Computed values

Formula	Symmetry	Case	Functional	Remark	Isotropic ³¹P hyperfine coupling constant [MHz]	³¹P dipolar HFC A_dip (A∥ = A_iso + 2A_dip) [MHz]
3C-GaP	-	phosphorus vacancy defect (Vac_{P}), charge +2, spin 1/2, about C3v symmetry, nucleus: P with 4 Ga at 2.31 to 2.39 Å, 2.31 Å from the atom with the most spin, mean of 3 alike	r2SCAN on HSE06 geometries	this charge is never the stable one; the isotropic part lacks core polarization	6.32	5.54
zinc-blende InP	F-43m, No. 216	indium self-interstitial (In_{i}), charge +2, spin 1/2, about Td symmetry, nucleus: P with 4 In at 2.55 Å, 10.55 Å from the atom with the most spin, mean of 12 alike	DD-PBE0 on HSE06 geometries	the isotropic part lacks core polarization	7.52	0.97